Computed values

According to an optimally tuned hybrid (PBE-based, with a spin-orbit correction), BiBrHfO₃ (P4/nmm) has a calculated direct–fundamental bandgap difference (optimally tuned hybrid functional) of 0.54 eV.
At the an optimally tuned hybrid (PBE-based) level, CaN₂Si (I4̄2d) shows a calculated direct–fundamental bandgap difference (optimally tuned hybrid functional) of 0.18 eV, a short-range HFX fraction αSR (tuned) of 24.4 % and a Wannier spread Ω of the orbital used for tuning of 1.62 Å².
At the an optimally tuned hybrid (PBE-based, with a spin-orbit correction) level, BiNaO₆Ti₂ (R3) shows a calculated direct–fundamental bandgap difference (optimally tuned hybrid functional) of 0.08 eV.
At the an optimally tuned hybrid (PBE-based, with a spin-orbit correction) level, defect chalcopyrite Al₂HgTe₄ shows a calculated direct–fundamental bandgap difference (optimally tuned hybrid functional) of 0.05 eV.
According to an optimally tuned hybrid (PBE-based, with a spin-orbit correction), NaTl2O2F3 (R-3m) has a calculated direct–fundamental bandgap difference (optimally tuned hybrid functional) of 0.00 eV.
According to an optimally tuned hybrid (PBE-based), BF₂H₂KO₂ (P2₁2₁2₁) has a calculated direct–fundamental bandgap difference (optimally tuned hybrid functional) of 0.01 eV, a short-range HFX fraction αSR (tuned) of 43.0 % and a Wannier spread Ω of the orbital used for tuning of 2.00 Å².
At the an optimally tuned hybrid (PBE-based, with a spin-orbit correction) level, Au₇IP₁₀ (P3̄1m) shows a calculated direct–fundamental bandgap difference (optimally tuned hybrid functional) of 0.13 eV.
At the an optimally tuned hybrid (PBE-based) level, CaCO3 (P212121) shows a calculated direct–fundamental bandgap difference (optimally tuned hybrid functional) of 0.00 eV, a short-range HFX fraction αSR (tuned) of 44.0 % and a Wannier spread Ω of the orbital used for tuning of 3.23 Å².
At the an optimally tuned hybrid (PBE-based, with a spin-orbit correction) level, Pb2ZnWO6 (Pmn21) shows a calculated direct–fundamental bandgap difference (optimally tuned hybrid functional) of 0.06 eV.
According to an optimally tuned hybrid (PBE-based, with a spin-orbit correction), Br₂CdF₂Rb₂ (I4/mmm) has a calculated direct–fundamental bandgap difference (optimally tuned hybrid functional) of 0.05 eV.
At the an optimally tuned hybrid (PBE-based, with a spin-orbit correction) level, Ba₂F₂Te (I4/mmm) shows a calculated direct–fundamental bandgap difference (optimally tuned hybrid functional) of 0.01 eV.
According to an optimally tuned hybrid (PBE-based, with a spin-orbit correction), GeS₃Tl₂ (P1̄) has a calculated direct–fundamental bandgap difference (optimally tuned hybrid functional) of 0.18 eV.
At the an optimally tuned hybrid (PBE-based) level, F₆HLi₅ (P1) shows a calculated direct–fundamental bandgap difference (optimally tuned hybrid functional) of 0.11 eV, a short-range HFX fraction αSR (tuned) of 48.2 % and a Wannier spread Ω of the orbital used for tuning of 0.59 Å².
At the an optimally tuned hybrid (PBE-based, with a spin-orbit correction) level, Cs2LaIO6 (Fm-3m) shows a calculated direct–fundamental bandgap difference (optimally tuned hybrid functional) of 0.03 eV.
At the an optimally tuned hybrid (PBE-based, with a spin-orbit correction) level, NaSbF6 (R-3) shows a calculated direct–fundamental bandgap difference (optimally tuned hybrid functional) of 0.00 eV.
At the an optimally tuned hybrid (PBE-based, with a spin-orbit correction) level, F₆InSc (Fm3̄m) shows a calculated direct–fundamental bandgap difference (optimally tuned hybrid functional) of 0.00 eV.
At the an optimally tuned hybrid (PBE-based, with a spin-orbit correction) level, Cs2HfCl6 (Fm-3m) shows a calculated direct–fundamental bandgap difference (optimally tuned hybrid functional) of 0.00 eV.
At the an optimally tuned hybrid (PBE-based, with a spin-orbit correction) level, HfMoO₇Se (P1) shows a calculated direct–fundamental bandgap difference (optimally tuned hybrid functional) of 0.09 eV.
At the an optimally tuned hybrid (PBE-based, with a spin-orbit correction) level, K2NiF4-type Rb2ZnF4 (I4/mmm) shows a calculated direct–fundamental bandgap difference (optimally tuned hybrid functional) of 1.11 eV.
At the an optimally tuned hybrid (PBE-based, with a spin-orbit correction) level, HfLu₂O₆Zn (Cmc2₁) shows a calculated direct–fundamental bandgap difference (optimally tuned hybrid functional) of 0.00 eV.
According to an optimally tuned hybrid (PBE-based, with a spin-orbit correction), Ba2HfGeO6 (Fm-3m) has a calculated direct–fundamental bandgap difference (optimally tuned hybrid functional) of 0.06 eV.
According to an optimally tuned hybrid (PBE-based, with a spin-orbit correction), CaCl₃Rb (R3̄c) has a calculated direct–fundamental bandgap difference (optimally tuned hybrid functional) of 0.00 eV.
At the an optimally tuned hybrid (PBE-based, with a spin-orbit correction) level, Br₆Tl₃Y (P2₁/c) shows a calculated direct–fundamental bandgap difference (optimally tuned hybrid functional) of 0.08 eV.
According to an optimally tuned hybrid (PBE-based, with a spin-orbit correction), Tl3PbF5 (P4/nmm) has a calculated direct–fundamental bandgap difference (optimally tuned hybrid functional) of 0.11 eV.